Simulation summary

We ran DFT (LDA) on the (010) surface plane of W$_{3}$Ta (Immm, #71) (4.5 Å slab) and found that its electron work function is 4.6 eV.
When the (100) surface plane of Mg$_{3}$Ge$_{2}$ (P4$_{3}$2$_{1}$2, #96) (5.3 Å slab) is calculated with TM (remark: doubtful), the near-Fermi-level density of states (DOS, window half-width ≈ 0.2 eV) is 0.286 states/eV per atom.